First-principles data

Formula	Symmetry	System	Theory	Result
Ca3MgIn12	P4/mmm	neutral Mg-on-Ca antisite (site 1 of 2), 32-atom cell	r2SCAN	near-Fermi-level density of states (DOS, window half-width ≈ 0.4 eV) 0.443 states/eV per atom
Pd3S	Cmcm, orthorhombic	Mo_Pd (10-fold site), 1 of 24 replaced	r2SCAN	near-Fermi-level density of states (DOS, window half-width ≈ 0.4 eV) 0.525 states/eV per atom
Ba3In2Sb4	C2/m	-	r2SCAN	near-Fermi-level density of states (DOS, window half-width ≈ 0.4 eV) 0.160 states/eV per atom
AlB2-type ZrB2	P6/mmm, hexagonal	Rh_Zr, 1 of 8 replaced	r²SCAN+SOC	near-Fermi-level density of states (DOS, window half-width ≈ 0.4 eV) 0.218 states/eV per atom
LuFe2Si2	I4/mmm, tetragonal	neutral v_Si, 25-atom supercell	PBEsol	near-Fermi-level density of states (DOS, window half-width ≈ 0.4 eV) 0.807 states/eV per atom; spin polarization P close to the Fermi level -11.25 %; total magnetization of the cell 5.383 μB; largest on-site spin moment 1.546 μB
MgPd2Cu	I4/mmm	Pt substituting for Pd (site 1 of 2), 1 in 16	PBEsol	near-Fermi-level density of states (DOS, window half-width ≈ 0.4 eV) 0.250 states/eV per atom
GaAl2N2P	P3m1, trigonal	-	HSE06	near-Fermi-level density of states (DOS, window half-width ≈ 0.4 eV) 0.044 states/eV per atom
A15 Nb3Si	Pm-3n	Au substituting for Si, 1 in 8	HSE06	near-Fermi-level density of states (DOS, window half-width ≈ 0.4 eV) 0.793 states/eV per atom
PtNi3Ge4	Pm, monoclinic	Cu_Ni (site 2 of 3), with 16.7% copper	r²SCAN+rVV10	near-Fermi-level density of states (DOS, window half-width ≈ 0.4 eV) 0.316 states/eV per atom
Zr5Si3N	P-31m, trigonal	-	PBEsol	near-Fermi-level density of states (DOS, window half-width ≈ 0.4 eV) 0.443 states/eV per atom
Sr2Pt3Sn	R-3m, rhombohedral	-	LDA	near-Fermi-level density of states (DOS, window half-width ≈ 0.4 eV) 0.457 states/eV per atom
SrCa5Ni3Si9	Amm2	-	PBEsol	near-Fermi-level density of states (DOS, window half-width ≈ 0.4 eV) 0.373 states/eV per atom; ΔE_mix vs. P-62m Ca2NiSi3 and P-62m Sr2NiSi3 13.23 meV atom⁻¹
Pd3Se	Cmcm	-	r2SCAN	near-Fermi-level density of states (DOS, window half-width ≈ 0.4 eV) 0.510 states/eV per atom
CaAu6Ge2	P4/mmm	-	r²SCAN+rVV10	near-Fermi-level density of states (DOS, window half-width ≈ 0.4 eV) 0.292 states/eV per atom
4Hc-TaSe2	P63mc	-	r²SCAN+D3(BJ)	near-Fermi-level density of states (DOS, window half-width ≈ 0.4 eV) 0.637 states/eV per atom
rock-salt InAs	Fm-3m	Si substituting for As, 12.5% Si	PBEsol+D3	near-Fermi-level density of states (DOS, window half-width ≈ 0.4 eV) 0.487 states/eV per atom
SrCuP	P63/mmc, hexagonal	-	r2SCAN	near-Fermi-level density of states (DOS, window half-width ≈ 0.4 eV) 0.117 states/eV per atom
ordered Zr0.5Ti0.5Sb	P21, monoclinic	neutral Ti_i, 32-atom supercell	TM	near-Fermi-level density of states (DOS, window half-width ≈ 0.4 eV) 0.628 states/eV per atom
SrPt3	C2/m	-	r²SCAN+D3(BJ)-ATM	near-Fermi-level density of states (DOS, window half-width ≈ 0.4 eV) 0.545 states/eV per atom
Mg8In	I4/mmm, tetragonal	neutral v_Mg (next to 2 In and 10 Mg), 27-atom supercell	SG4	near-Fermi-level density of states (DOS, window half-width ≈ 0.4 eV) 0.435 states/eV per atom
Sc2ZrGaN	P4/mmm, tetragonal	-	HSE12s+SOC	near-Fermi-level density of states (DOS, window half-width ≈ 0.4 eV) 0.439 states/eV per atom
La2RuIrP2O2	P-4m2	-	PBEsol	near-Fermi-level density of states (DOS, window half-width ≈ 0.4 eV) 0.176 states/eV per atom
V3Al	Cmmm	neutral V vacancy (next to 14 V), 36-atom cell	PBEsol	near-Fermi-level density of states (DOS, window half-width ≈ 0.4 eV) 1.157 states/eV per atom
SrMg6Ga2	P4/mmm	In substituting for Mg (site 1 of 3), 1 in 24	r2SCAN	near-Fermi-level density of states (DOS, window half-width ≈ 0.4 eV) 0.359 states/eV per atom